Computed values

* BaCaO2 (Pnma): HSE06 hybrid DFT formation enthalpy -2.72 eV per atom